[DFT (r2SCAN)] InGaZnO4 (amorphous, low density, 5.24 g/cm³), O atom (bonded to 1 In and 2 Ga at 1.82 to 2.14 Å), defect-free quenched configuration #1 (remark: such values missed their lab check; a learned potential made the glass): ¹⁷O QCC (C_Q) = 5.13 MHz, EFG asymmetry parameter η = 0.67
[rev-vdW-DF2] CH3C(C)N(a) → CH2C(C)N(a) + H(a) on the Al-terminated (110) face of Al3Ta: r(C···H) of the scissile bond in the transition structure = 1.80 Å, abs(ν_imag) at the TS, rigid slab = 1051 cm-1, q_ads(TS), net Bader charge = -3.75 e, change in forward activation energy on including zero-point energy = -0.19 eV
[hybrid DFT (HSE06)] low quartz (SiO2), As_Si–P_Si complex, charge +1, spin 1/2, about C1 symmetry, nucleus: O with 1 Si at 1.65 Å and 1 As at 1.78 Å, 1.78 Å from the atom with the most spin (remark: this charge is never the stable one): ¹⁷O isotropic hyperfine coupling constant = -60.2 MHz, anisotropic ¹⁷O hyperfine coupling constant b (A∥ = a + 2b) = -42.8 MHz, oxygen-17 quadrupole coupling constant (QCC) = -6.48 MHz, EFG asymmetry parameter η = 0.80, N↑ − N↓ in the atom's Voronoi cell = 0.235 electrons, s contribution to the site's PAW-sphere spin magnetisation = 0.008 electrons
[DFT (r2SCAN)] amorphous 2:1:1 indium-gallium-zinc oxide, O atom (bonded to 2 In and 1 Ga; 2.69 Å from the defect) at an O vacancy holding two H (charge +2; as one H on metal and a hydroxyl; the missing O was bonded to 2 In and 2 Zn; nearest metals Zn at 1.9 Å, In at 2.2 Å, In at 2.2 Å, Zn at 2.6 Å and Zn at 3.5 Å) (remark: such values missed their lab check; a learned potential made the glass): ¹⁷O QCC (C_Q) = 5.00 MHz, EFG asymmetry parameter η = 0.66
[hybrid DFT (HSE06)] monoclinic HfO2, Ti_Hf–H_i complex, charge 0, spin 1/2, about C1 symmetry, nucleus: Ti with 7 O at 2.08 to 2.20 Å and 1 H at 2.20 Å, part of the defect and with the most spin: N↑ − N↓ in the atom's Voronoi cell = 0.900 electrons, s contribution to the site's PAW-sphere spin magnetisation = 0.005 electrons, p-projected spin magnetization within the atom's PAW sphere = 0.007 electrons, d-projected spin magnetization within the atom's PAW sphere = 0.870 electrons
[RPBE//rev-vdW-DF2] dmpd adsorbed on Ru(0001), dmpd: 2,4-dimethylpentadienyl (remark: the same calculation in rev-vdW-DF2 missed its lab check): ΔE_form (ref. CH4(g) and H2(g)) = 6.97 eV
[PBE0-D3(BJ)/SMD//B3LYP-D4] aqueous cleavage of the Si-O bond of SiF-O at a corner of the cage Si4O6, whose other corners bear H (a cluster model of SiO2) by HF with H3O⁺, 3 additional explicit water molecules, 1 M preassociated etchant, associative pathway (remark: this method missed its lab check): ΔG of the reactant complex vs. separated reactants (25 °C) = 33.2 kJ/mol, Gibbs free energy of the first transition state (Si-F bond formation and H transfer) relative to the separated reactants at 25 °C = 49.2 kJ/mol, relative Gibbs energy of the intermediate adduct (25 °C, separated reactants taken as zero) = 28.9 kJ/mol, Gibbs free energy of the product complex relative to the separated reactants at 25 °C = -55.3 kJ/mol
[LAK] N_O in orthorhombic Hf0.5Zr0.5O2 between TiN(111) electrodes with 5.6 extra O per nm², d = 1.3 Å from the electrode's outermost plane, interface 2, 3 Ti + 1 Zr coordination, 6.3×10¹³ cm^-2 (remark: one site in one model): defect-induced gain in Bader electrons of the electrode = -0.36, net atomic charge of N from Bader analysis = -1.79 e
[rev-vdW-DF2] elementary step CH3N(C)CH2* + * → CH3NC* + CH2* on Ir(111) (remark: this method missed its lab check; the barrier may be too low, as DFT didn't follow the whole path): barrier height from the adsorbed reactant to the transition state = 0.86 eV
[HSE06 on r2SCAN+rVV10 geometries] planar-constrained hexagonal h-AlN with 33.3% of the cations replaced by Lu, lattice-matched in plane to wurtzite (0001), biaxially strained by -3%, one SQS supercell (Al32Lu16N48) (remark: not checked against measurements): energy difference from the wurtzite film, E − E_film(wurtzite) = 531.8 meV per formula unit
[rev-vdW-DF2] Ni(CO)4 adsorbed on Si-terminated NiSi2(111) (remark: this method missed its lab check on binding energies): harmonic-oscillator adsorption free energy at 10 Pa, 200 °C = 0.84 eV, harmonic-oscillator adsorption free energy at 10 Pa, 300 °C = 1.07 eV, harmonic-oscillator adsorption free energy at 10 Pa, 400 °C = 1.31 eV
[DFT (r2SCAN)] Lu-doped, O-deficient tetragonal Hf0.5Zr0.5O2 (P42/nmc) with Lu on 6.25% of cation sites and compensating vacancies on 1.56% of O sites, lattice-matched to the polar phase's (001) plane under 0% biaxial strain, own minimum-energy orientation, cation disorder from a single Hf15Zr15Lu2O63 SQS (remark: not checked against measurements; the tetragonal cell is distorted, and is tetragonal only on average): mean optical dielectric constant = 4.80
[r2SCAN+rVV10] W (110), bare, reaction MoCp2H2 → MoH(C5H5)2* + H* (MoCp2H2 = bis(cyclopentadienyl)dihydridomolybdenum), 1.13 nm² supercell (remark: not checked against measurements): E(adsorbed products) − E(separated reactants) = -5.64 eV
[r2SCAN-D4//ωB97X-D3(BJ)] gas-phase dissociative electron attachment e⁻ + TiF4(NCMe) → TiF3(NCMe)⁻ + F, NCMe: acetonitrile (remark: not checked against measurements; a ground state's spin is unsure): thermochemical threshold Eth(0 K) = 4.54 eV
[PBEsol on r2SCAN+rVV10 geometries] Y in place of Hf paired with a vacancy of O at the head-to-tail 90° domain wall on (011) in polar orthorhombic (Pca21) HfO2, a twin that exchanges b and c, by the operation (a,c,b), charge +1, defect at (0.5, 0, 0.5) and (0.25, -0.25, 0.75) of the non-polar parent's cell, 3-fold O site, one defect per 74 Å² of wall (remark: not checked against measurements; the periodic cell distorts the wall's potential step; the wall slides freely from some places; uncorrected for its images' field, which can attract the wall): binding energy of the defect to the domain wall, positive for attraction = 0.881 eV
[ωB97M-V//ωB97X-D3(BJ)] Ca(allyl)(g) + e⁻ → Ca(g) + allyl⁻(g) (remark: not checked against measurements): thermochemical threshold Eth(0 K) = 0.93 eV